β-Si3N4(0001) with 6.0 NH2 and 6.0 NH per nm², band of the N-H stretch of hydrogen-bonded NH2 bonded to two Si (the higher in wavenumber of 2 such; one mode per cell) at the reacting site after the step N-H* + MoCl5 → N-MoCl4* + HCl, 1.5 nm² cell | r2SCAN+rVV10 (remark: such values missed their lab check in r2SCAN+rVV10; the product may have lower forms; rough for a hydrogen-bonded group) | Morse-corrected vibrational frequency: 2993 1/cm